{"formula": "amorphous La2Si2O7", "case": "reaction La-O + HF → La-F + H-O of one molecule with one La-O bond, at one 2.51 Å bond picked as typical, with the attacked La bonded to 7 O, and the leaving O to 1 Si and 2 La at angles of 97° and 136° to the bond", "xc": "r²SCAN+rVV10", "remark": "a learned potential made the glass; other bonds change too; the molecule falls apart with no barrier", "zero-point energy correction to the reaction energy (relative to the free gas and the empty glass) [eV]": 0.11}
{"formula": "amorphous silicon oxycarbide with 9% C and no H (modelled as Si42C10O64)", "case": "reaction Si-C + H2O → Si-OH + H-C of one molecule with one Si-C bond, at one 1.98 Å bond picked for a low product, with the attacked Si bonded to 3 O and 1 C, and the leaving C to 4 Si at angles of 108°, 108° and 120° to the bond", "xc": "r²SCAN+rVV10", "remark": "the glass is a bond-switching model", "zero-point energy correction to the reaction energy (relative to the free gas and the empty glass) [eV]": 0.14}
{"formula": "Si(110) surface with its remaining dangling bonds terminated by H", "case": "reaction SiH3* + H* → SiH2* + H2(g) (elimination from an adsorbed fragment; the group's H leaves with the other site's H) at two bonded surface atoms (Ge-SiH3 and Ge-H), surface cell area 1.25 nm²", "xc": "r²SCAN+rVV10", "remark": "the path's product lies well above the lowest", "ΔZPE of reaction (to separated products) [eV]": -0.14}
{"formula": "bare Rh(111)", "case": "reaction GeH4 → GeH3* + H* (dissociative adsorption), 0.99 nm² cell", "xc": "r²SCAN+rVV10", "remark": "other bonds change too; r2SCAN+rVV10's magnetism here may be an artefact", "change in zero-point energy from the separated reactants to the product [eV]": -0.10}
{"formula": "adsorbate-free α-Al2O3(0001)", "case": "etch step HCl(g) → Cl (on 1 Al) + H (on 1 O) (HCl splitting its H-Cl bond, starting over Al and O), surface unit cell of 1.37 nm²", "xc": "r²SCAN+rVV10", "ΔE_ZPE for the reaction, from isolated reactants to product [eV]": 0.16}
{"formula": "a-Zr2Al2O7", "case": "reaction Zr-O + H2O → Zr-OH + H-O of one molecule with one Zr-O bond, single typical site: bond length 2.06 Å, Zr under attack with 8 O neighbors, departing O with 3 Zr neighbors and angles to the bond of 111° and 121°", "xc": "r²SCAN+rVV10", "remark": "a learned potential made the glass; other bonds change too; the attacked bond doesn't fully break", "zero-point energy correction to the reaction energy (relative to the free gas and the empty glass) [eV]": 0.14}
{"formula": "dimer-reconstructed Si(100)-(2×1) surface with each dimer atom capped by one H", "case": "etch step (*Si)Si(OH)3 + OH(g) → *Si• + Si(OH)4(g) (OH• breaking the last Si-Si back bond; once the site has reacted with 2 H2O), surface unit cell of 1.18 nm²", "xc": "r²SCAN+rVV10", "difference in zero-point vibrational energy between the separated products and the separated reactants [eV]": 0.12}
{"formula": "amorphous SiO2 with 4.1 OH groups per square nanometer", "case": "reaction O-H* + O-TaCl4* → (O)2TaCl3* + HCl (later ligand exchange; following O-H* + TaCl5 → O-TaCl4* + HCl; the grafted Ta is bonded to one O and one OH of the surface), surface cell area 1.45 nm²", "xc": "r²SCAN+rVV10", "remark": "one patch of a glass that a learned potential made", "ΔZPE of reaction (to separated products) [eV]": -0.17}
{"formula": "clean anatase TiO2(101)", "case": "etch step *TiCl + HCl(g) → *TiCl-Cl + H (on 1 O) (HCl splitting its H-Cl bond; once the site has reacted with 1 HCl), surface unit cell of 1.16 nm²", "xc": "r²SCAN+rVV10", "remark": "other bonds change too; the product isn't quite the equation's", "ΔE_ZPE for the reaction, from isolated reactants to product [eV]": 0.14}
{"formula": "Ge(100)-(2×1), with one H on each dimer atom", "case": "etch step (*Ge)2(*GeH)GeH + CF3(g) → (*Ge)2(*GeH)Ge• + CHF3(g) (CF3• taking H), 1.28 nm² cell", "xc": "r²SCAN+rVV10", "vibrational zero-point energy of the separated products relative to that of the separated reactants [eV]": 0.15}
{"formula": "otherwise clean AlN(10-10) surface", "case": "reaction NH2* → NH* + H* (decomposition of an adsorbed fragment; the group's H moves to a surface N atom that is three or more bonds from its site, and its N atom bonds to a surface Al atom that is two bonds from its site) at two bonded surface atoms (Al-NH2 and N-H), surface cell area 1.23 nm²", "xc": "r²SCAN+rVV10", "remark": "the initial surface has a lower form", "ΔZPE of reaction [eV]": 0.00}
{"formula": "bare WC(0001), ending in W", "case": "etch step HBr(g) → Br (on 3 W) + H (on 3 W) (HBr breaking its H-Br bond), surface unit cell of 0.88 nm²", "xc": "r²SCAN+rVV10", "ΔE_ZPE for the reaction, from isolated reactants to product [eV]": 0.07}
{"formula": "hydroxylated tetragonal SrTiO3(001), SrO-ended, with 3.3 OH that bridge two Sr and 3.3 lattice OH per nm²", "case": "etch step *Sr + *OH + HBr(g) → *Sr-Br + H2O(g) (HBr turning OH into H2O, with its Br going to Sr), surface unit cell of 1.21 nm²", "xc": "r²SCAN+rVV10", "remark": "the surface is metastable, as it has a lower form", "difference in zero-point vibrational energy between the separated products and the separated reactants [eV]": 0.09}
{"formula": "hydrogenated amorphous silicon, with 10% H (modelled as H12Si108)", "case": "reaction Si-Si + H2O → Si-OH + H-Si of one molecule with one Si-Si bond, at one 2.34 Å bond picked as typical, with the attacked Si bonded to 4 Si, and the leaving Si to 4 Si at angles of 106°, 106° and 109° to the bond", "xc": "r²SCAN+rVV10", "remark": "a learned potential made the glass; other bonds change too; some cells of the glass have a lower form", "zero-point energy correction to the reaction energy (relative to the free gas and the empty glass) [eV]": -0.02}
{"formula": "bare β-Si3N4(10-10)", "case": "etch step Br2(g) → Br (on 1 N) + Br (on 1 Si), with the surface's N-Si parted (Br2 breaking its Br-Br bond), 1.32 nm² cell", "xc": "r²SCAN+rVV10", "ΔZPE_rxn (separated reactants → product) [eV]": 0.03}
{"formula": "Si(001)-2×1 surface with a single subsurface Ga atom beneath the reactive site, otherwise clean", "case": "reaction Cl* + H* → HCl(g) (recombinative desorption) at neighbouring atoms of two dimers in one row (Si-Cl and Si-H), surface cell area 2.36 nm²", "xc": "r²SCAN+rVV10", "ΔZPE of reaction (to separated products) [eV]": -0.08}
{"formula": "α-AlF3(01-12) with one added AlF3 unit", "case": "ligand transfer F* + SiCl4 → Cl* + SiFCl3, which hands Cl to the added Al atom (originally bonded to 5 F), 1.92 nm² cell", "xc": "r²SCAN+rVV10", "remark": "the product has a lower form", "difference in zero-point vibrational energy between the separated products and the separated reactants [eV]": -0.03}
{"formula": "clean Ru(10-10) surface", "case": "etch step HBr(g) → Br (on 2 Ru) + H (on 3 Ru) (HBr breaking its H-Br bond), surface unit cell of 0.92 nm²", "xc": "r²SCAN+rVV10", "remark": "its electronic state is in doubt; r2SCAN+rVV10's magnetism here may be an artefact", "ΔE_ZPE for the reaction, from isolated reactants to product [eV]": 0.01}
{"formula": "W(110) with 0.9 F per nm² on its terrace", "case": "etch step *WO2 + *F → WO2F(g) (the W is an adatom, and takes F from the terrace), 1.13 nm² cell", "xc": "r²SCAN+rVV10", "remark": "the open-shell product is less sure", "ΔZPE of reaction with the products at infinite separation [eV]": -0.03}
{"formula": "clean As-terminated Si(001)-(2×1)", "case": "reaction 2 As (top layer) → As2(g) + a dimer vacancy (desorption of a group V dimer) at the two atoms of one dimer (bare As and bare As), surface cell area 2.36 nm²", "xc": "r²SCAN+rVV10", "remark": "for the first to leave a perfect terrace; its electronic state is in doubt", "ΔZPE of reaction (to separated products) [eV]": -0.08}
{"formula": "Ir(111) clean surface", "case": "reaction SiH3(NiPr2) → SiH3* + NiPr2* (dissociative adsorption), surface cell area 1.02 nm²", "xc": "r²SCAN+rVV10", "remark": "a structure isn't fully relaxed; crowded by its periodic images; other bonds change too", "change in zero-point energy from the separated reactants to the product [eV]": -0.13}
{"formula": "bare Mo(110)", "case": "reaction GeH4 → GeH3* + H* (dissociative adsorption), 1.12 nm² cell", "xc": "r²SCAN+rVV10", "remark": "other bonds change too", "change in zero-point energy from the separated reactants to the product [eV]": -0.07}
{"formula": "hydrogenated amorphous silicon carbide (SiC:H) with 42% H (modelled as Si40C44H60)", "case": "reaction Si-Si + HCl → Si-Cl + H-Si of one molecule with one Si-Si bond, at one 2.4 Å bond picked for a low transition state, with the attacked Si bonded to 3 C and 1 Si, and the leaving Si to 3 C and 1 Si at angles of 96°, 101° and 118° to the bond", "xc": "r²SCAN+rVV10", "remark": "the glass is a bond-switching model; other bonds change too", "zero-point energy correction to the reaction energy (relative to the free gas and the empty glass) [eV]": 0.09}
{"formula": "Re(0001) with 1.0×10¹⁴ O/cm² on its terrace", "case": "etch step *ReO + *O → ReO2(g) (the Re is an adatom, and takes O from the terrace), surface unit cell of 1.05 nm²", "xc": "r²SCAN+rVV10", "remark": "the open-shell product is less sure", "ΔZPE of reaction with the products at infinite separation [eV]": -0.04}